Calculated properties

- Ta₂TiVFe₂ [#12]: r2SCAN bulk modulus 223 GPa
- Sc2TeSeCl2 [C2/c]: PET-MAD-S 1.6+D3(BJ) (machine-learned potential) bulk modulus 28 GPa
- Pd₃TeSe₃ [#8]: r2SCAN bulk modulus 75 GPa
- Nb₂RuCo₃ [#194]: PBEsol bulk modulus 264 GPa
- PtAl₄Ga [#123]: HSE06 bulk modulus 104 GPa
- FePd2Zn [P4/mmm]: SevenNet-l3i5 (machine-learned potential) bulk modulus 138 GPa
- CaPdPtAu₄ [#119]: r2SCAN bulk modulus 135 GPa
- CdBe2HgTe4 [I-4]: PBEsol bulk modulus 50 GPa